Computed values

When p-type carriers in CsAu3S2 (P-3m1) is calculated with r2SCAN + SOC, the Seebeck coefficient at 600 K (doping 1e+18 per cm³) is 595 μV/K, the Seebeck coefficient at 600 K (doping 1e+19 per cm³) is 398 μV/K, the Seebeck coefficient at 600 K (doping 1e+20 per cm³) is 209 μV/K and the Seebeck coefficient at 600 K (doping 1e+21 per cm³) is 74 μV/K.
When p-type carriers in pyrite-type zinc diselenide is calculated with r2SCAN + SOC (remark: The undoped crystal's own electrons and holes change the coefficient by 10 μV/K or more up to 10¹⁸ per cm³ at 900 K, and the second set's often at heavier doping and lower temperature too. Those values hang on the gap, and on giving electrons and holes the same relaxation time. r2SCAN usually makes a gap too narrow. HSE06 gives these bands a gap of 1.64 eV), the Seebeck coefficient at 600 K (doping 1e+18 per cm³) is 629 μV/K, the Seebeck coefficient at 600 K (doping 1e+19 per cm³) is 432 μV/K, the Seebeck coefficient at 600 K (doping 1e+20 per cm³) is 239 μV/K and the Seebeck coefficient at 600 K (doping 1e+21 per cm³) is 81 μV/K.
We ran HSE06 on electrons in Er2O2Se (P-3m1) and found that its Seebeck coefficient at 600 K (doping 1e+18 per cm³) is -598 μV/K, its Seebeck coefficient at 600 K (doping 1e+19 per cm³) is -400 μV/K, its Seebeck coefficient at 600 K (doping 1e+20 per cm³) is -211 μV/K and its Seebeck coefficient at 600 K (doping 1e+21 per cm³) is -70 μV/K.
We ran r2SCAN + SOC on p-type carriers in KAg2SbS4 (I-42m) (remark: The undoped crystal's own electrons and holes change the coefficient by 10 μV/K or more up to 10¹⁹ per cm³ at 900 K, and the second set's often at heavier doping and lower temperature too. Those values hang on the gap, and on giving electrons and holes the same relaxation time. r2SCAN usually makes a gap too narrow. HSE06 gives these bands a gap of 1.28 eV) and found that its Seebeck coefficient at 600 K (doping 1e+18 per cm³) is 516 μV/K, its Seebeck coefficient at 600 K (doping 1e+19 per cm³) is 329 μV/K, its Seebeck coefficient at 600 K (doping 1e+20 per cm³) is 155 μV/K and its Seebeck coefficient at 600 K (doping 1e+21 per cm³) is 86 μV/K.
We ran r2SCAN + SOC on p-type carriers in Li4Ca2MgSi2N6 (C2/m) and found that its Seebeck coefficient at 600 K (doping 1e+18 per cm³) is 773 μV/K, its Seebeck coefficient at 600 K (doping 1e+19 per cm³) is 575 μV/K, its Seebeck coefficient at 600 K (doping 1e+20 per cm³) is 378 μV/K and its Seebeck coefficient at 600 K (doping 1e+21 per cm³) is 187 μV/K.
When electron carriers in SrThBr6 (Pmma) is calculated with r2SCAN + SOC (remark: The electrons are so heavy that they may hop rather than move in bands, which the calculation assumes), the Seebeck coefficient at 600 K (doping 1e+18 per cm³) is -770 μV/K, the Seebeck coefficient at 600 K (doping 1e+19 per cm³) is -572 μV/K, the Seebeck coefficient at 600 K (doping 1e+20 per cm³) is -373 μV/K and the Seebeck coefficient at 600 K (doping 1e+21 per cm³) is -172 μV/K.
When p-type carriers in Sr2OTe (P4/nmm) is calculated with r2SCAN + SOC, the Seebeck coefficient at 600 K (doping 1e+18 per cm³) is 640 μV/K, the Seebeck coefficient at 600 K (doping 1e+19 per cm³) is 443 μV/K, the Seebeck coefficient at 600 K (doping 1e+20 per cm³) is 253 μV/K and the Seebeck coefficient at 600 K (doping 1e+21 per cm³) is 96 μV/K.
We ran r2SCAN + SOC on electron carriers in double perovskite Ca2TiSiO6 and found that its Seebeck coefficient at 600 K (doping 1e+18 per cm³) is -769 μV/K, its Seebeck coefficient at 600 K (doping 1e+19 per cm³) is -571 μV/K, its Seebeck coefficient at 600 K (doping 1e+20 per cm³) is -374 μV/K and its Seebeck coefficient at 600 K (doping 1e+21 per cm³) is -189 μV/K.
When holes in Ba2GeO2S2 (P21/m) is calculated with HSE06 + SOC, the Seebeck coefficient at 600 K (doping 1e+18 per cm³) is 683 μV/K, the Seebeck coefficient at 600 K (doping 1e+19 per cm³) is 485 μV/K, the Seebeck coefficient at 600 K (doping 1e+20 per cm³) is 286 μV/K and the Seebeck coefficient at 600 K (doping 1e+21 per cm³) is 90 μV/K.
We ran HSE06 + SOC on electrons in Na2Pt(OH)6 (P-3) and found that its Seebeck coefficient at 600 K (doping 1e+18 per cm³) is -736 μV/K, its Seebeck coefficient at 600 K (doping 1e+19 per cm³) is -538 μV/K, its Seebeck coefficient at 600 K (doping 1e+20 per cm³) is -340 μV/K and its Seebeck coefficient at 600 K (doping 1e+21 per cm³) is -153 μV/K.
When electron carriers in orthorhombic perovskite yttrium orthocobaltite is calculated with r2SCAN+U + SOC, the Seebeck coefficient at 600 K (doping 1e+18 per cm³) is -766 μV/K, the Seebeck coefficient at 600 K (doping 1e+19 per cm³) is -568 μV/K, the Seebeck coefficient at 600 K (doping 1e+20 per cm³) is -371 μV/K and the Seebeck coefficient at 600 K (doping 1e+21 per cm³) is -186 μV/K.
When electron carriers in CsSb2F7 (C2/c) is calculated with HSE06 + SOC, the Seebeck coefficient at 600 K (doping 1e+18 per cm³) is -644 μV/K, the Seebeck coefficient at 600 K (doping 1e+19 per cm³) is -446 μV/K, the Seebeck coefficient at 600 K (doping 1e+20 per cm³) is -250 μV/K and the Seebeck coefficient at 600 K (doping 1e+21 per cm³) is -73 μV/K.